Simulation summary

Calculations on Co(TMEDA)Cl₂* + SiH₃* → Co(TMEDA)Cl* + SiH₃Cl* on Si-terminated CoSi₂(111) (tmeda: tetramethylethylenediamine) with harmonic transition-state theory on rev-vdW-DF2 (remark: this method missed its lab check on barriers; only an estimate, as no saddle converged) yield a common logarithm of the rate constant of the forward reaction in s⁻¹ per site, at 200 °C and unit coverages of 7.7, a common logarithm of the rate constant of the forward reaction in s⁻¹ per site, at 300 °C and unit coverages of 8.4 and a common logarithm of the rate constant of the forward reaction in s⁻¹ per site, at 400 °C and unit coverages of 8.9.
With harmonic transition-state theory on rev-vdW-DF2, we obtain for H atom transfer from adsorbed AlH(CH₃)Cl to the Al-terminated NiAl(100) surface, leaving Al(CH₃)Cl* (remark: this method missed its lab check on barriers) a base-10 logarithm of the forward reaction rate constant in s⁻¹ at 200 °C of 9.3, a base-10 logarithm of the forward reaction rate constant in s⁻¹ at 300 °C of 10.0, a base-10 logarithm of the forward reaction rate constant in s⁻¹ at 400 °C of 10.4, a log10 of the reverse rate coefficient in s⁻¹ per surface site at 300 °C, for unit coverages of the reacting species of 9.5 and a log10 of the reaction probability per incident gas molecule at 300 °C of 0.0.
With harmonic transition-state theory on r²SCAN+rVV10//rev-vdW-DF2, we obtain for the reaction N2H4* → NH2NH* + H* on Rh(100) (remark: the same calculation in rev-vdW-DF2 missed its lab check on barriers) a base-10 logarithm of the forward reaction rate constant in s⁻¹ at 200 °C of 6.6, a base-10 logarithm of the forward reaction rate constant in s⁻¹ at 300 °C of 7.7, a base-10 logarithm of the forward reaction rate constant in s⁻¹ at 400 °C of 8.5, a log10 of the reverse rate coefficient in s⁻¹ per surface site at 300 °C, for unit coverages of the reacting species of 2.3 and a log10 of the reaction probability per incident gas molecule at 300 °C of 0.0.
Calculations on Br atom transfer from adsorbed SiBrN(CH₃)₂ to the Si-terminated Mo₅Si₃(110) surface, leaving SiN(CH₃)₂* with harmonic transition-state theory on optB88-vdW//rev-vdW-DF2 (remark: the same calculation in rev-vdW-DF2 missed its lab check on barriers) yield a base-10 logarithm of the forward reaction rate constant in s⁻¹ at 200 °C of 8.7, a base-10 logarithm of the forward reaction rate constant in s⁻¹ at 300 °C of 9.5, a base-10 logarithm of the forward reaction rate constant in s⁻¹ at 400 °C of 9.9 and a log10 of the reverse rate coefficient in s⁻¹ per surface site at 300 °C, for unit coverages of the reacting species of 4.0.